Within RPBE ΔSCF on r²SCAN+rVV10 geometries, a C atom (bonded to H and 2 C, and to Ru of the surface; one of 4 alike) of intact adsorbed CpH on bare RuAl(110) surface (surface coverage 1.00 nm⁻²) (remark: not checked against measurements) is found to have a core-level C 1s binding-energy shift (relative to C bonded to H and 2 C in gaseous CpH, a mean over 4 such atoms, after adding the adsorbate-free surface's work function) of -1.78 eV.

Within HSE06 on r²SCAN geometries, a Zn atom (bonded to 4 O; 3.86 Å from the defect) at an O vacancy (charge 0; the missing O was bonded to 2 Ga and 1 Zn; nearest metals Ga at 1.5 Å, Ga at 1.6 Å, Zn at 2.3 Å, Zn at 3.3 Å and Ga at 3.6 Å) in amorphous ternary oxide containing gallium and zinc in a mole ratio of 1 to 1 (remark: such values missed their lab check; a learned potential made the glass) is found to have a ⁶⁷Zn quadrupole coupling C_Q (eQV_zz/h) of -20.1 MHz.

Within harmonic transition-state theory on RPBE//rev-vdW-DF2, the reaction Rh(acac)(cod)* → Rh(cyclo[CH2CH2CHCHCH2CHCHCH])(acac)* + H* on Rh(211) precovered with 7.9 NH per nm² (1.78 nm² cell, acac: acetylacetonate, cod: 1,5-cyclooctadiene) (remark: the surface itself rearranges; any barrier to entering the layer is left out; may be too fast, as any rise to the separated fragments isn't counted) is found to have a log10 of the reactive sticking probability at 300 °C, assuming no blocking by the layer of -24.1.

Within HISS, Ag replacing In (Ag_{In}) in c-indium oxide (In site, CN = 6 (O), d_avg = 2.18 Å, M = 1 μB (q = +1), 0 μB (q = 0), metastable at q = 0) (remark: such barriers missed their lab check, and real ones can be far lower) is found to have a classical barrier to electron trapping by the defect in charge state +1, from configuration-coordinate curves of 0.35 eV and an electron capture barrier from Marcus theory (initial charge state +1) of 0.46 eV.

Within RPBE on r²SCAN geometries, interstitial Sn in amorphous WN (optimized from starting points in the largest free-volume pockets, avg. over sites) (remark: the same calculation in r2SCAN missed its lab check; a learned potential made the glass; other atoms move most in some hops; an estimate, as the glass settled further at some sites; the glass settled further at some sites; single hops understate the barrier to diffusion) is found to have a solution energy at the transition state of the lowest-barrier hop (bulk Sn reference) of 3.70 eV.

A C atom (in C4H12NSi; bonded to 3 H and C; one of 2 alike) of reacted SiH2(NEt2)2 (split into C4H12NSi (on Si) and C4H10N (on Si)) on bare Si(100) p(2×2) surface with tilted dimers (surface coverage 0.42 nm⁻²) was studied in HSE06 ΔSCF on r²SCAN+rVV10 geometries (remark: not checked against measurements; other products may be lower), where its ΔEB(C 1s) versus C bonded to 3 H and C in H2Si(NEt2)2 vapour equals -0.01 eV.

Within r²SCAN+rVV10 on r²SCAN geometries, an extra Mn atom in FSG dielectric (SiOF) (7% F) (charge state q = +1, arithmetic mean over cells) (remark: not checked against measurements; the glass is a bond-switching model) is found to have an Em (10 Å, from lowest-energy site) of 0.77 eV.

a single Ni atom adsorbed at an A-type, square-microfaceted step of Ru(0001) was studied in transition-state theory on r²SCAN+rVV10 with PBEsol's prefactor (remark: this method missed its lab check on barriers; the slab's magnetism may be an artefact; the prefactor is assumed, and may be tenfold off), where its per-path rate constant for interlayer exchange down the step at 25 °C equals 0.52 s⁻¹, its per-path rate constant for interlayer exchange down the step at 100 °C equals 200 s⁻¹, its per-path rate constant for interlayer exchange down the step at 250 °C equals 170000 s⁻¹ and its per-path rate constant for interlayer exchange down the step at 400 °C equals 7.3e+06 s⁻¹.

Within r2SCAN, a defect pair of C replacing B and a N vacancy (C_{B}–V_{N}) in h-boron nitride (P6₃/mmc, no. 194) (using measured cell parameters, net charge 0) (remark: such values missed their lab check, which had only other elements) is found to have an initial-state B 1s BE shift vs. pristine bulk (one atom at 1.9 Å from the defect center, lower-valued of 2 distinct environments there) of 0.36 eV, an initial-state ΔEB(B 1s) w.r.t. perfect crystal (one atom at r = 1.9 Å from defect center, higher-valued of 2 site types at this r) of 0.44 eV, an initial-state B 1s core-level binding-energy shift relative to the perfect crystal, averaged over 2 atoms 2.5 Å from the defect center of 0.33 eV, a B 1s binding energy shift relative to defect-free bulk in the initial-state approximation (single atom 3.1 Å from the defect centre) of 0.18 eV, a B 1s binding energy shift relative to defect-free bulk in the initial-state approximation (single atom 3.2 Å from the defect centre) of 0.17 eV and a B 1s binding energy shift relative to defect-free bulk in the initial-state approximation (single atom 3.8 Å from the defect centre) of -0.41 eV.

Within RPBE at r²SCAN's lattice, a defect pair of Cu replacing Ga and N replacing As (Cu_{Ga}–N_{As}) in cubic gallium arsenide (charge -2, C3v symmetry, local vibrational mode: the highest of 2, 2-fold degenerate) is found to have a harmonic mode frequency ω (64-site supercell, Brillouin zone sampled at one point) of 512 cm^-1.

OH⁻ attack on an AlCl₂(H₂O)-OAl(OH)₂(H₂O) cluster representing Al₂O₃ with Al–O bond rupture in aqueous medium (hydrolytic pathway, 1 M etchant, 3 added explicit waters) was studied in r²SCAN-D4/SMD//B3LYP-D4 (remark: this method missed its lab check; includes the metal's uptake of water; the metal may hold too few waters; forms with a further bridge, which can be much lower, were left out), where its Gibbs energy change ΔG for forming the prereaction complex from the separated reactants at 25 °C equals -72.5 kJ mol⁻¹, its G(TS) − ΣG(isolated reactants) for Al–O bond cleavage at 25 °C equals -49.4 kJ mol⁻¹ and its relative free energy of the product complex (PC) at 25 °C, with the sum of the isolated reactants set to zero equals -71.2 kJ mol⁻¹.

The reaction Si-O + NH3 → Si-NH2 + H-O of one molecule with one Si-O bond in amorphous SiO₂ (densified) (typical-bond average, N = 3) was studied in rev-vdW-DF2 on r²SCAN+rVV10 geometries (remark: barely checked against measurements; the glass is a bond-switching model; probably about 0.2 eV too low, to judge by coupled cluster on molecules; at some sites the attacked bond doesn't fully break; at some sites a higher saddle may lie on the way; at some sites it includes the molecule's move from another atom, where it may react more easily), where its Ea (from the molecule's lowest state next to the bond) equals 1.94 eV.

Within PBEsol on rescaled r²SCAN geometries, a free-standing 1.17 nm thick (10-10) film of Al₃Pd₂ (P-3m1, no. 164) (10 atomic layers, Al-terminated on both sides, T = 300 K, transport along [1-210]) (remark: not checked against measurements) is found to have a Sharvin conductance per unit width with EF shifted by -0.2 eV of 7.08 G₀/nm, a Sharvin conductance per unit width with EF shifted by -0.1 eV of 7.26 G₀/nm, a Sharvin conductance per unit width with EF shifted by +0.1 eV of 6.95 G₀/nm and a Sharvin conductance per unit width with EF shifted by +0.2 eV of 8.13 G₀/nm.

Within r²SCAN on r²SCAN+rVV10 geometries, reacted B2H6 (rearranged) on hydroxylated monoclinic HfO2(001), with 7.6 bridging OH per nm² (coverage 0.95 per nm²) (remark: other products may be lower) is found to have a ΔE_vac (adsorbate-covered minus adsorbate-free surface) of 0.50 eV.

Within ωB97M-V/SMD//B3LYP-D4, Ti–O bond cleavage by F⁻ in the titanium silicate cluster model TiF₃-OSi(OH)₃ in aqueous solution (with 3 extra explicit water molecules and 1 M etchant, route where the new group first attaches to the metal) (remark: this method missed its lab check; the vibrations don't confirm a saddle; includes the metal's uptake of water; the metal may hold too few waters; forms with a further bridge, which can be much lower, were left out) is found to have a ΔG of TS2 vs. separated reactants (Ti–O cleavage, 25 °C) of -42.7 kJ mol⁻¹.

Within r²SCAN+rVV10, Ag_5 cluster on β-Si₃N₄(10-10) with 4.5 NH₂ and 4.5 NH groups per nm² (most stable cluster geometry obtained, surface reaction not included) (remark: this method missed its lab check) is found to have an island binding energy per atom with respect to well-separated adatoms (> 0 if bound) of 1.18 eV, a binding energy of one atom to the rest of the adsorbed cluster, relative to an isolated adatom (positive if bound) of 0.91 eV, an E_form per atom (vs. bulk metal) of 1.27 eV, an average energy per atom needed to remove all atoms of the cluster from the surface to vacuum as free atoms of 1.90 eV and an E_3 + E_2 − EN (adsorbed clusters, N the total number of atoms) of 0.50 eV.

Vacancy-mediated Fe diffusion in Pd₂Si (palladium silicide) (P-62m, no. 189) (Pd sublattice, paired with V_Pd, rich limits at the elemental references or the onset of spontaneous vacancy formation, other compounds not considered) was studied in optB86b-vdW on r²SCAN geometries (remark: the same calculation in r2SCAN missed its lab check; a lower path may be missing; diffusion in real samples may be far faster), where its Ea for diffusion, equilibrium cv, Pd-rich equals 2.57 eV and its Ea for diffusion, equilibrium cv, Si-rich equals 1.56 eV.

Within harmonic transition-state theory on r²SCAN+rVV10//rev-vdW-DF2, the reaction HCOOH* → COOH* + H* on Ir(211) precovered with 1.6 hfac per nm² (1.82 nm² cell, hfac: hexafluoroacetylacetonate) (remark: the same calculation in rev-vdW-DF2 missed its lab check on clean surfaces' barriers; the barrier may be too high, as the path starts above the reactants' lowest state; the path may rise further; any barrier to entering the layer is left out; only an estimate, as no saddle converged) is found to have a log10 of the reactive sticking probability at 300 °C, assuming no blocking by the layer of 0.0.

Within ωB97M-V//ωB97X-D3(BJ), the gas-phase dissociative ionization e⁻ + AsH(NEt2)2 → AsH(NEt2)⁺ + NEt2 + 2 e⁻ (remark: not checked against measurements) is found to have a thermochemical threshold at 0 K of 8.80 eV.

An In atom (bonded to 5 O; 3.90 Å from the defect) at an O vacancy holding one H (charge +1; as H on metal; the missing O was bonded to 1 In and 3 Zn; nearest metals Zn at 2.0 Å, Zn at 2.2 Å, In at 2.6 Å, Zn at 2.7 Å and Zn at 3.2 Å) in amorphous In-Zn oxide (In:Zn = 1:5) was studied in r2SCAN (remark: such values missed their lab check, which had only other elements; a learned potential made the glass), where its ¹¹⁵In nuclear quadrupole coupling constant (C_Q) equals -154 MHz and its asymmetry parameter η of the electric field gradient tensor equals 0.43.

Within r²SCAN+rVV10, the polar Pca2₁ phase of Hf₀.₅Zr₀.₅O₂ with 12.5 cat.% Pr and compensating vacancies on 3.12% of O sites (cell and ions relaxed to zero stress, single Hf₁₄Zr₁₄Pr₄O₆₂ SQS cell) is found to have a density ρ of 7.947 g/cc and an effective polar phonon frequency of 283 cm^-1.

Within r²SCAN+rVV10//rev-vdW-DF2, the reaction ScI2* → ScI* + I* on Sc/Si-terminated ScSi(010) (axes c < a < b) (remark: this method puts whole depositions too far uphill) is found to have a surface reaction energy ΔE, each adsorbate in its own cell of 0.66 eV.

the aqueous reaction HF + Sn(OH)(OSnOH) → SnF(OH) + Sn(OH)2 (undissociated molecules at 1 mol/L in pure water, no explicit solvent) was studied in ωB97M-V/SMD//B3LYP-D4 (remark: checked against only a few measurements; the continuum hydrates HF too weakly), where its reaction free energy at 25 °C equals -56.8 kJ mol⁻¹ and its ΔE_elec of reaction equals -45.4 kJ mol⁻¹.

the gas-phase dissociative ionization e⁻ + SbCl2(NEt2) → SbCl2⁺ + NEt2 + 2 e⁻ was studied in B2GP-PLYP-D3(BJ)//ωB97X-D3(BJ) (remark: not checked against measurements), where its thermochemical threshold at 0 K equals 10.73 eV.

Within r²SCAN molecular dynamics, the recoil ejection of Sr from the surface of bare tetragonal SrTiO3(001), SrO-ended (Sr bonded to 8 O atoms of the slab and 0.19 Å lower than the highest atom, initial velocity along the outward normal, 1.21 nm² supercell, T = 0 K) (remark: not checked against measurements) is found to have an estimated outward translational energy of the desorbed Sr atom after a recoil of 11.77 eV of 0.29 eV, an estimated outward translational energy of the desorbed Sr atom after a recoil of 12.42 eV of 0.84 eV and an estimated outward translational energy of the desorbed Sr atom after a recoil of 15.75 eV of 4.03 eV.

Within r2SCAN, a defect pair of In replacing Ga and Li replacing Ga (In_{Ga}–Li_{Ga}) in wurtzite gallium nitride (P6₃mc, no. 186) (charge -2, Cs symmetry, local vibrational mode: the 6th highest of 9, mostly of atoms other than the defect's Li, in a phonon gap) (remark: its lab check passed, but had no case like this) is found to have a vibrational frequency in the harmonic approximation of 501 cm^-1 and a harmonic vibrational wavenumber after ⁷Li → ⁶Li substitution of the defect Li atom of 502 cm^-1.

Within a mean-field microkinetic model on r²SCAN+rVV10//rev-vdW-DF2 (worse than guessing on published processes), thermal ALD of CuAl on Al/Cu-terminated η2-CuAl(001) (axes b < c < a) from Cu(P(CH3)3)Cp, then AlCl3, then H2 (doses: 10 Pa for 2 s then 100 Pa for 10 s then 100 Pa for 10 s, with 5 s purges) (remark: this model missed its lab check; the precursor already loosens a ligand as it lands; the model has no sink for the precursor's carbon, so any that stays limits growth; saturation is unsure, as dense layers rebuild the surface; no growth of CuAl; that may be false, as this functional puts deposition too far uphill; not yet steady; a gap in growth may be false, as a full layer can jam in the model) is found to have a net per-cycle Al growth at 200 °C of 0.00 atoms/nm² and a net per-cycle Cu growth at 200 °C of 0.052 atoms/nm².

An N atom (bonded to 3 Si at 1.76 to 1.80 Å; 5.1 Å from the defect's centre; 2.9 Å into the amorphous Si3N4 from the other interface) at an N vacancy (charge 0; spin moment 1 μB; 4.2 Å into the amorphous Si3N4 from the interface) in a stack of Si₃N₄/Si(111) stack was studied in r²SCAN ΔSCF on HSE06 geometries (remark: atoms' shifts narrowly missed their lab check; one small model of the interface; the mean of any spin-split line; atoms move off their sites), where its N 1s CLS vs. mean BE inside defect-free a-Si₃N₄ equals 0.15 eV.

Within HSE06, V_Al near the interface of coherently strained Al₀.₂₅Ga₀.₇₅N on GaN(0001) (3.5 Å into the Al0.25Ga0.75N from interface 2, the N face, (000-1), of GaN against Al0.25Ga0.75N, at a site bonded to 4 N, Fermi level at the VBM of GaN, against fcc Al) (remark: one site in one model; a broken-symmetry spin state; a hybrid's energy for a metal is a doubtful reference; not checked against measurements) is found to have a defect formation energy E_f for q = +1 of 9.05 eV.

Within r²SCAN on r²SCAN+rVV10 geometries, a freestanding (001)-oriented monoclinic ZrO₂ (P21/c) thin film with a thickness of 6 cation layers (2×1 cell, bare, doped with 1 N for O and 1 F for O per 54 Å² cell, dopants in the second cation layer) (remark: not checked against measurements) is found to have a N solution energy with HF and NH₃ as sources and H₂O as sink of 1.766 eV per N and a change in vacuum-level discontinuity on dopant incorporation (surface near the dopants minus remote surface) of -0.01 eV.

Within harmonic transition-state theory on r²SCAN+rVV10//rev-vdW-DF2, Mo(N(CH₃)₂)4* ⟶ Mo(N(CH₃)₂)3* + N(CH₃)₂* over Mo(321) with preadsorbed O at 13.2 atoms nm⁻² (1.67 nm² surface supercell) (remark: the same calculation in rev-vdW-DF2 missed its lab check on clean surfaces' barriers; the layer has a lower arrangement that the search missed) is found to have a lg(k_fwd/s⁻¹) at 200 °C of 12.2, a lg(k_fwd/s⁻¹) at 300 °C of 12.3, a lg(k_fwd/s⁻¹) at 400 °C of 12.4 and a log10 of the reactive sticking probability at 300 °C, assuming no blocking by the layer of 0.0.

a single Cu adatom on the Al(111) surface whose outermost layer is one-quarter Sn was studied in r²SCAN+rVV10 (remark: the adatom is metastable, as it's lower once it enters or rearranges the surface; the added element's arrangement is assumed), where its nearest-neighbor Al distance at the lowest-energy site equals 2.38 Å, its perpendicular height over the clean surface's highest atom, in the most favorable site equals 0.62 Å and its magnitude of the adatom's Hirshfeld magnetic moment (spin only) at the lowest-energy site equals 0.00 μ_B.